DFT results

Ni2GaSb (space group Pmn21), +3.6% biaxial strain in the (001) plane, other dimensions held / r2SCAN meta-GGA / DOS within ~0.2 eV of E_F 0.329 states/eV per atom